{"formula": "VPtSe4", "sg": "C2/m", "xc": "DFT (PBEsol)", "remark": "doubtful: it includes the strain energy of another functional's geometry", "E_form [eV per atom]": -0.5}
{"formula": "Ba2CaSb2", "sg": "P-3m1", "case": "lattice fixed to that of Ba2SrSb2", "xc": "DFT (PBEsol)", "average distance from each atom to its closest neighbor [Å]": 3.429, "average of the 12 shortest interatomic distances from the Ca site [Å]": 3.771}